SOGGA predicts that LaScZn8Ga4 (C2/m, no. 12) (remark: doubtful: it includes the strain energy of another functional's geometry) has a ΔE_mix vs. Cmmm ScZn4Ga2 and Cmmm LaZn4Ga2 of 12.70 meV per atom.